Calculated properties

YMoO3 [Pnma, #62]
functional: r2SCAN+U
net magnetic moment μ: 0.0 μB/atom

beta-manganese dioxide
functional: DFT (r2SCAN)
net magnetic moment μ: 0.0 μB/atom

Ta3Cr8Al [P3m1, #156]
functional: revTPSS
net magnetic moment μ: 0.0 μB/atom

AgPtPS2 [Cmc21, #36]
functional: hybrid DFT (HSE06)
net magnetic moment μ: 0.0 μB/atom

Ba2ZnSi2O7 [C2/c, #15]
functional: DFT (r2SCAN)
net magnetic moment μ: 0.0 μB/atom

MgIn2Te2Se2 [P-3m1, #164]
functional: HSE06+D3
net magnetic moment μ: 0.0 μB/atom

spinel Lu2MgSe4
functional: r2SCAN+rVV10
net magnetic moment μ: 0.0 μB/atom

Ti6N5 [C2/m, #12]
functional: DFT-PBEsol
net magnetic moment μ: 0.0 μB/atom

trivanadium pentoxide (V3O5) [P2/c, #13]
functional: r2SCAN+U+rVV10
net magnetic moment μ: 0.6 μB/atom

GdPdPb [P-62m]
functional: DFT (r2SCAN)
remark: the magnetic order is undecided
net magnetic moment μ: 0.0 μB/atom

YMoB4 [Pbam, #55]
functional: DFT (r2SCAN)
net magnetic moment μ: 0.0 μB/atom

InTe2Se [P21/c]
functional: r2SCAN+rVV10
net magnetic moment μ: 0.0 μB/atom